DFT results

Task: estimate the r2SCAN's bands fitted to HSE06's (with spin-orbit coupling) result for SnS2 (tin disulfide) (space group Fd-3m, #227).
Answer: energy gap E_g of the band structure used, at the HSE06+SOC level 2.07 eV

Task: estimate the r2SCAN's bands fitted to HSE06's (with spin-orbit coupling) result for Se5S (space group C2) (temperature: 600, bands: hse06, carriers: holes, doping: 19).
Answer: energy gap E_g of the band structure used, at the HSE06+SOC level 1.87 eV

Task: estimate the r2SCAN's bands fitted to HSE06's (with spin-orbit coupling) result for Au3AgO6 (space group P1, #1) (temperature: 900, bands: hse06, carriers: electrons, doping: 19).
Answer: energy gap E_g of the band structure used, at the HSE06+SOC level 1.74 eV

Task: estimate the r2SCAN's bands fitted to HSE06's (with spin-orbit coupling) result for CdLi2Cl4 (space group P4_122, #91) (temperature: 600, bands: hse06, carriers: electrons, doping: 19).
Answer: energy gap E_g of the band structure used, at the HSE06+SOC level 5.50 eV

Task: estimate the r2SCAN's bands fitted to HSE06's (with spin-orbit coupling) result for PtTiSi (space group F-43m, #216) (temperature: 300, bands: hse06, carriers: holes, doping: 19).
Answer: energy gap E_g of the band structure used, at the HSE06+SOC level 1.55 eV

Q: What does r2SCAN's bands fitted to HSE06's (with spin-orbit coupling) give for CuAuGa2Te4 (space group Pc) (temperature: 900, bands: hse06, carriers: holes, doping: 19)?
A: The energy gap E_g of the band structure used, at the HSE06+SOC level is 0.71 eV.

Q: What does r2SCAN's bands fitted to HSE06's (with spin-orbit coupling) give for half-Heusler SnPtZr (temperature: 900, bands: hse06, carriers: holes, doping: 19)?
A: The energy gap E_g of the band structure used, at the HSE06+SOC level is 1.18 eV.

Q: What does r2SCAN's bands fitted to HSE06's (with spin-orbit coupling) give for cubic scandium oxide (space group Ia-3, #206) (temperature: 900, bands: hse06, carriers: electrons, doping: 19)?
A: The energy gap E_g of the band structure used, at the HSE06+SOC level is 5.70 eV.

Task: estimate the r2SCAN's bands fitted to HSE06's (with spin-orbit coupling) result for In4S3 (space group C2/m, #12) (temperature: 600, bands: hse06, carriers: holes, doping: 19).
Answer: energy gap E_g of the band structure used, at the HSE06+SOC level 1.03 eV

Q: What does r2SCAN's bands fitted to HSE06's (with spin-orbit coupling) give for NaCu3O2 (space group Ibam) (temperature: 900, bands: hse06, carriers: electrons, doping: 19)?
A: The energy gap E_g of the band structure used, at the HSE06+SOC level is 2.23 eV.

Q: What does r2SCAN's bands fitted to HSE06's (with spin-orbit coupling) give for Sn3PbSe4 (space group Pm, #6) (temperature: 900, bands: hse06, carriers: electrons, doping: 19)?
A: The energy gap E_g of the band structure used, at the HSE06+SOC level is 0.83 eV.

Task: estimate the r2SCAN's bands fitted to HSE06's (with spin-orbit coupling) result for GaBa3N3 (space group P2_1/c, #14) (temperature: 900, bands: hse06, carriers: electrons, doping: 19).
Answer: energy gap E_g of the band structure used, at the HSE06+SOC level 2.40 eV

Task: estimate the r2SCAN's bands fitted to HSE06's (with spin-orbit coupling) result for TaCu3Te3Se (space group R3m, #160) (temperature: 600, bands: hse06, carriers: holes, doping: 19).
Answer: energy gap E_g of the band structure used, at the HSE06+SOC level 1.61 eV

Task: estimate the r2SCAN's bands fitted to HSE06's (with spin-orbit coupling) result for Sb2Te3 (antimony telluride) (space group C2/m, #12) (temperature: 600, bands: hse06, carriers: electrons, doping: 19).
Answer: energy gap E_g of the band structure used, at the HSE06+SOC level 0.41 eV

Q: What does r2SCAN's bands fitted to HSE06's (with spin-orbit coupling) give for HgAs2 (space group P4_12_12, #92) (temperature: 600, bands: hse06, carriers: electrons, doping: 19)?
A: The energy gap E_g of the band structure used, at the HSE06+SOC level is 0.68 eV.

Task: estimate the r2SCAN's bands fitted to HSE06's (with spin-orbit coupling) result for Se8S (space group C2, #5).
Answer: energy gap E_g of the band structure used, at the HSE06+SOC level 1.96 eV

Task: estimate the r2SCAN's bands fitted to HSE06's (with spin-orbit coupling) result for BiKTe2 (space group R-3m, #166) (temperature: 600, bands: hse06, carriers: holes, doping: 19).
Answer: energy gap E_g of the band structure used, at the HSE06+SOC level 0.80 eV

Q: What does r2SCAN's bands fitted to HSE06's (with spin-orbit coupling) give for KCs2Sb (space group P6_3/mmc, #194) (temperature: 300, bands: hse06, carriers: holes, doping: 19)?
A: The energy gap E_g of the band structure used, at the HSE06+SOC level is 0.87 eV.

Q: What does r2SCAN's bands fitted to HSE06's (with spin-orbit coupling) give for SnGeSe2 (space group R3m) (temperature: 300, bands: hse06, carriers: holes, doping: 19)?
A: The energy gap E_g of the band structure used, at the HSE06+SOC level is 0.45 eV.

Q: What does r2SCAN's bands fitted to HSE06's (with spin-orbit coupling) give for Ru2HfSi (space group Fm-3m) (temperature: 900, bands: hse06, carriers: holes, doping: 19)?
A: The energy gap E_g of the band structure used, at the HSE06+SOC level is 0.80 eV.

Task: estimate the r2SCAN's bands fitted to HSE06's (with spin-orbit coupling) result for In3AsSe6 (space group P-1, #2).
Answer: energy gap E_g of the band structure used, at the HSE06+SOC level 1.40 eV

Q: What does r2SCAN's bands fitted to HSE06's (with spin-orbit coupling) give for AuCdCuSiTe4 (space group Pc, #7)?
A: The energy gap E_g of the band structure used, at the HSE06+SOC level is 1.01 eV.

Task: estimate the r2SCAN's bands fitted to HSE06's (with spin-orbit coupling) result for Ga2Ag2TeS3 (space group C2, #5).
Answer: energy gap E_g of the band structure used, at the HSE06+SOC level 1.86 eV

Q: What does r2SCAN's bands fitted to HSE06's (with spin-orbit coupling) give for ScAgTe2 (space group P3m1, #156) (temperature: 900, bands: hse06, carriers: electrons, doping: 19)?
A: The energy gap E_g of the band structure used, at the HSE06+SOC level is 0.99 eV.

Q: What does r2SCAN's bands fitted to HSE06's (with spin-orbit coupling) give for BiMg2BaSb (space group P3m1, #156) (temperature: 300, bands: hse06, carriers: electrons, doping: 19)?
A: The energy gap E_g of the band structure used, at the HSE06+SOC level is 0.75 eV.

Q: What does r2SCAN's bands fitted to HSE06's (with spin-orbit coupling) give for HfAg2O3 (space group R3c, #161) (temperature: 900, bands: hse06, carriers: electrons, doping: 19)?
A: The energy gap E_g of the band structure used, at the HSE06+SOC level is 2.56 eV.

Task: estimate the r2SCAN's bands fitted to HSE06's (with spin-orbit coupling) result for CdBiI2 (space group P-3m1, #164) (temperature: 600, bands: hse06, carriers: electrons, doping: 19).
Answer: energy gap E_g of the band structure used, at the HSE06+SOC level 0.11 eV

Q: What does r2SCAN's bands fitted to HSE06's (with spin-orbit coupling) give for Sn2K4Sb2BrCl (space group R3m, #160) (temperature: 600, bands: hse06, carriers: electrons, doping: 19)?
A: The energy gap E_g of the band structure used, at the HSE06+SOC level is 1.53 eV.

Task: estimate the r2SCAN's bands fitted to HSE06's (with spin-orbit coupling) result for CdTe3 (space group Cc) (temperature: 600, bands: hse06, carriers: holes, doping: 19).
Answer: energy gap E_g of the band structure used, at the HSE06+SOC level 0.85 eV

Task: estimate the r2SCAN's bands fitted to HSE06's (with spin-orbit coupling) result for Au3AsS3 (space group P-43m, #215).
Answer: energy gap E_g of the band structure used, at the HSE06+SOC level 1.77 eV

Task: estimate the r2SCAN's bands fitted to HSE06's (with spin-orbit coupling) result for Ba3CaCe3ThAs8 (space group R-3m) (temperature: 600, bands: hse06, carriers: holes, doping: 19).
Answer: energy gap E_g of the band structure used, at the HSE06+SOC level 0.81 eV

Q: What does r2SCAN's bands fitted to HSE06's (with spin-orbit coupling) give for LaTlSe2 (space group Fd-3m, #227) (temperature: 600, bands: hse06, carriers: holes, doping: 19)?
A: The energy gap E_g of the band structure used, at the HSE06+SOC level is 1.94 eV.